Computed values

formula & functional & smallest bond length between O of the adsorbate and Ir of the surface [angstrom] & intra-adsorbate O–C bond length [angstrom] & intra-adsorbate C–F bond length [angstrom] \\
\hline
OCFO(ads) on Ir(100) & rev-vdW-DF2 & 2.10 & 1.26 & 1.33 \\